Simulation summary

At the r2SCAN+rVV10 level, Cs2Sc2ZrTe6 (space group C2/m) shows an average Bader volume of Cs of 39.4 Å³, an average Bader volume of Sc of 11.9 Å³, an average Bader volume of Zr of 15.2 Å³ and an average Bader volume of Te of 45.9 Å³. According to r2SCAN+U, Sr2Ca6Mn7FeO24 (space group Amm2) has an average Bader volume of Sr of 14.6 Å³, an average Bader volume of Ca of 11.5 Å³, an average Bader volume of Mn of 6.3 Å³, an average Bader volume of Fe of 6.3 Å³ and an average Bader volume of O of 11.5 Å³. At the r2SCAN level, Li3CmBi2 (space group P-3m1) shows an average Bader volume of Li of 4.0 Å³, a mean Bader volume per curium atom of 24.2 Å³ and an average Bader volume of Bi of 52.0 Å³. At the r2SCAN level, Fe3Co (space group Cmcm) shows an average Bader volume of Fe of 11.3 Å³ and an average Bader volume of Co of 11.9 Å³. According to r2SCAN+rVV10, Rb3PCl6 (space group P21/c) has an average Bader volume of Rb of 28.2 Å³, an average Bader volume of P of 12.4 Å³ and an average Bader volume of Cl of 33.9 Å³. According to r2SCAN, Sc6As3P2Te (space group C2/m) has an average Bader volume of Sc of 11.1 Å³, an average Bader volume of As of 30.1 Å³, an average Bader volume of P of 29.0 Å³ and an average Bader volume of Te of 33.7 Å³. At the r2SCAN level, AgPdS4 (space group P2/c) shows an average Bader volume of Ag of 18.6 Å³, an average Bader volume of Pd of 18.0 Å³ and an average Bader volume of S of 20.8 Å³. According to r2SCAN, LaPt2AuSi (space group P4/nmm) has an average Bader volume of La of 20.1 Å³, an average Bader volume of Pt of 22.9 Å³, an average Bader volume of Au of 20.8 Å³ and an average Bader volume of Si of 10.5 Å³. According to r2SCAN, Y2Ru3Pd (space group R-3m) has an average Bader volume of Y of 14.6 Å³, an average Bader volume of Ru of 19.5 Å³ and an average Bader volume of Pd of 19.6 Å³. According to r2SCAN+rVV10, C6H5N3O4 (space group P-1) has an average Bader volume of C of 10.1 Å³, an average Bader volume of H of 4.9 Å³, an average Bader volume of O of 15.6 Å³ and an average Bader volume of N of 8.3 Å³. At the r2SCAN+U level, KNp(AsO4)2 (space group C2/m) shows an average Bader volume of K of 21.3 Å³, an average Bader volume of Np of 15.2 Å³, an average Bader volume of As of 8.4 Å³ and an average Bader volume of O of 18.0 Å³. At the r2SCAN level, RuPd3Al4 (space group P4/mmm) shows an average Bader volume of Ru of 22.9 Å³, an average Bader volume of Pd of 21.4 Å³ and an average Bader volume of Al of 6.1 Å³. According to r2SCAN, HfTaO3N (space group P21) has an average Bader volume of Hf of 9.8 Å³, an average Bader volume of Ta of 9.3 Å³, an average Bader volume of O of 11.7 Å³ and an average Bader volume of N of 12.6 Å³. At the r2SCAN+U level, CrPaOsO6 (space group P-31c) shows an average Bader volume of Cr of 7.8 Å³, an average Bader volume of Pa of 15.5 Å³, an average Bader volume of Os of 12.1 Å³ and an average Bader volume of O of 11.5 Å³. According to r2SCAN, lanthanum fluorosulfide (space group P63/mmc) has an average Bader volume of La of 20.3 Å³, an average Bader volume of S of 35.3 Å³ and an average Bader volume of F of 14.9 Å³. At the r2SCAN+rVV10 level, CdSnSbAs (space group R3m) shows an average Bader volume of Cd of 24.2 Å³, an average Bader volume of Sn of 28.6 Å³, an average Bader volume of Sb of 39.6 Å³ and an average Bader volume of As of 32.1 Å³. According to r2SCAN, Ca2MgSnN (space group P4/mmm) has an average Bader volume of Ca of 13.8 Å³, an average Bader volume of Mg of 7.1 Å³, an average Bader volume of Sn of 49.0 Å³ and an average Bader volume of N of 21.7 Å³. According to r2SCAN, TaAuZn (space group P4/nmm) has an average Bader volume of Ta of 16.6 Å³, an average Bader volume of Au of 19.5 Å³ and an average Bader volume of Zn of 13.0 Å³. According to r2SCAN, chromium gallium carbide (space group R-3m) has an average Bader volume of Cr of 9.8 Å³, an average Bader volume of Ga of 17.8 Å³ and an average Bader volume of C of 10.1 Å³. At the r2SCAN level, Nb11W5 (space group Pm-3m) shows an average Bader volume of Nb of 15.7 Å³ and an average Bader volume of W of 20.6 Å³. According to r2SCAN+U, Ca2YWO6 (space group C2/m) has an average Bader volume of Ca of 12.4 Å³, an average Bader volume of Y of 12.1 Å³, an average Bader volume of W of 9.6 Å³ and an average Bader volume of O of 14.3 Å³. At the r2SCAN level, K3Ca(PO4)2 (space group C2/m) shows an average Bader volume of K of 18.8 Å³, an average Bader volume of Ca of 11.5 Å³, an average Bader volume of P of 2.8 Å³ and an average Bader volume of O of 16.7 Å³. According to r2SCAN, Tl7SbH12 (space group Pm) has an average Bader volume of Tl of 36.2 Å³, an average Bader volume of Sb of 33.3 Å³ and an average Bader volume of H of 11.0 Å³. At the r2SCAN level, SmRu4B4 (space group I41/acd) shows an average Bader volume of Sm of 15.4 Å³, an average Bader volume of Ru of 14.6 Å³ and an average Bader volume of B of 7.9 Å³.